| formula | symmetry | system | theory | result |
|---|---|---|---|---|
| AsHfIr | Pnma, No. 62 | - | r2SCAN+rVV10 | E_form -0.91 eV/atom |
| IrSbTh | P63mc, No. 186 | - | r2SCAN | bulk elastic modulus 116 GPa |
| Zr2CN | R-3m | - | r2SCAN | volume 12.6 A^3/atom |
| Be2GeN4Si | I-42m, No. 121 | temperature: 300 | r2SCAN | max. principal κ_L (300 K, BTE, r2SCAN) 110.39 W/mK; directionally averaged lattice thermal conductivity κ_l at room temperature for a monoisotopic composition (Peierls–Boltzmann equation, r2SCAN) 121.63 W/mK; relative weight of four-phonon processes in the scattering of heat-conducting phonons at room temperature (r2SCAN Boltzmann transport) 1.6 %; κ-weighted median phonon MFP (r2SCAN, BTE, 300 K) 228.6 nm; r2SCAN phonon thermal conductivity in the a direction at room temperature from Boltzmann transport theory 110.39 W/mK; κ_L along b at room temperature (r2SCAN, phonon BTE) 110.39 W/mK |